First-principles data

Task: estimate the MACE-MPA-0 (machine-learned potential) result for Nb$_{4}$W$_{2}$CoPt (#166).
Answer: Hill shear modulus 61.32 GPa, Hill Young's modulus E$_{H}$ 168.4 GPa, c$_{11}$ 315.2 GPa, c$_{12}$ 184.5 GPa, c$_{13}$ 168.6 GPa and c$_{33}$ 316.8 GPa

Task: estimate the PET-OMat-S (machine-learned potential) result for Fe$_{3}$NiN$_{4}$ (#215).
Answer: Hill shear modulus 50.51 GPa, Hill Young's modulus E$_{H}$ 142.3 GPa, c$_{11}$ 311.6 GPa, c$_{12}$ 234.0 GPa, c$_{44}$ 60.22 GPa and ν$_{VRH}$ 0.409